Simulation summary

PET-OMat-S (machine-learned potential) run on trigonal SnSi₂CGe₂ (P3m1) (remark: without LO-TO splitting) finished: highest-frequency Γ mode without LO–TO splitting = 722 cm-1
DFT (LDA) run on monoclinic Pb₆S₃SeTe₂ (C2/m), under biaxial strain of +1% in the (100) plane (remark: doubtful: the gap is so narrow that the bands may be crossed or inverted) finished: calculated E_g = 0.12 eV
MACE-MPA-0 (machine-learned potential) run on trigonal RuCo₂Si₆ (P-3m1), +1.5% uniaxial strain parallel to [0001] finished: elastic strain energy = 1.308 meV atom⁻¹, uniaxial normal stress (compression negative) = 2.026 GPa
DFT (LDA) run on IrCu3 (Cmmm), at 4 GPa finished: atomic volume = 11.9 Å3/atom